Computed values

We ran r²SCAN on Sc2HfAlN in P4/mmm (on the lattice of Sc2TiAlN) and found that its ρ × λ parallel to the c axis is 14.61 10⁻¹⁶ Ω m².